DFT results

According to HSE06+rVV10 on r²SCAN+rVV10 geometries, one W atom on free-standing monolayer 1H-MoS2 with a 21.8° tilt boundary of pentagons and heptagons, with Mo-Mo bonds (remark: the same calculation in r2SCAN+rVV10 missed its lab check) has a binding strength at the deepest site, measured from the isolated atom (positive if bound) of 7.36 eV, a transition-state energy for penetration relative to the free atom of -6.37 eV, a most favorable site energy, adatom on the perfect sheet as reference of -5.52 eV and a transition-state energy for passing through the sheet, relative to an adatom on the pristine sheet of -4.53 eV.

At the r²SCAN-D4//ωB97X-D3(BJ) level, the dissociative (e,2e) reaction of gas-phase AsH3 leading to neutral AsH2 and the H⁺ ion shows a 0 K thermochemical threshold energy of 16.66 eV.